Simulation summary

Compound	Symmetry	Case	Method	Remark	Work function [eV]	experimental value
Ru₂Ir	P-3m1	(0001)-oriented surface, 13.2 Å thick film	PW91	-	5.21	-
MoSi2-type FeAl₂	-	(100)-oriented surface, 5.9 Å thick film	r²SCAN+rVV10	doubtful	4.16	-
LaNi₂Si	R-3m	(11-20)-oriented surface, 6.0 Å thick film	r²SCAN	-	3.60	-
C40 tantalum digermanide	-	(0001)-oriented surface, 6.7 Å thick film	PBE	-	4.28	-
orthorhombic platinum silicide	-	(100)-oriented surface, 11.2 Å thick film	PBEsol	-	5.04	PtSi (Pnma): work function 4.97 eV
MoPt2-type VNi₂	-	(100)-oriented surface, 3.8 Å thick film	PBE	-	4.50	-
AlCu	R-3m	(11-20) surface, 5.6 Å film	LDA	-	4.10	-
cubic titanium hydride	-	(111)-oriented surface, 15.3 Å thick film	PBE	-	4.14	-
copper(II) selenide (CuSe)	P4/nmm	2D form, N = 4 layers	revPBE+D3(BJ)	-	5.33	-
NbP	P-6m2	(11-20) surface, 8.2 Å film	LDA	-	4.34	-
MoGeSi	I4mm	(110)-oriented surface, 4.6 Å thick film	WC	-	4.30	-
ordered Hf₀.₅Ti₀.₅Si₂	Amm2	(010)-oriented surface, 5.4 Å thick film	r²SCAN	-	4.55	-
TaNb₂N₃	Amm2	(010)-oriented surface, 8.8 Å thick film	PBEsol	-	4.25	-
HfSeTe	-	2D form	WC	-	4.83	-
C11b TaNi₂	-	(110)-oriented surface, 6.7 Å thick film	PBE	-	4.63	-
W₂MoSi₆	C222	(001)-oriented surface, 19.8 Å thick film	PBEsol	-	4.28	-
Ta2NbP3	Amm2	(010) surface, 4.9 Å film	PBEsol	doubtful: the cell's symmetry or starting geometry may have kept it from a lower structure	4.38	-
ordered LuAl₀.₅Ga₀.₅B₄	Amm2	(010)-oriented surface, 4.6 Å thick film	PBEsol	-	4.12	-
Pd₂GaSb	Pmn2₁	(100)-oriented surface, 3.7 Å thick film	revPBE	-	4.17	-
GeSiC	P3m1	(11-20) surface, 6.6 Å film	PBEsol	-	4.55	-
TaNbAsP	Imm2	(100) surface, 8.4 Å film	PBEsol	-	4.79	-
MgAl₂Si₂	-	(11-20)-oriented slab, ≈8-Å-thick layer with the outermost Al substituted by Tl, indices in the ordered crystal's lattice basis	PBE	doubtful	3.89	-
Nb	-	(001) film, about 12 Å thick, with Fe for the outermost Nb	r²SCAN+rVV10	-	4.34	-
L12-ordered Fe₃Pd	-	(111)-oriented surface, 8.5 Å thick film	vdW-DF	-	4.59	-